Ag1 Al2 Sc2 in P4/mbm, Ag_Sc⁰, 30-atom cell, from the pure elements | mBEEF (remark: doubtful: it includes the strain energy of another functional's geometry) | defect formation energy: 1.22 eV
infinite-layer LaNiO₂, Al_Ni, 1 in 8 | HSE06 hybrid DFT | density of states within about 0.4 eV of the Fermi level: 0.061 states/eV per atom | spin polarisation near the Fermi level: -12.99 % | net spin moment of the cell: 1.917 μB | largest spin moment on one atom: 1.354 μB
Al1 P3 (0001) surface in R3̄m, 9.1 Å film | r2SCAN meta-GGA | surface energy: 0.28 J/m2
Al1 Sb1 (010) surface in Cm, 8.0 Å film | HISS | work function: 4.64 eV; vs measured: Al1 Sb1 (zincblende, F-43m): work function = 4.86 eV